Simulation summary

PET-MAD-S 1.6 (machine-learned potential) predicts that a (010)-oriented surface of monoclinic HgZnSe₂ (mercury zinc selenide) (space group #8) (4.1 Å thick film) has a surface energy of 0.25 J/m².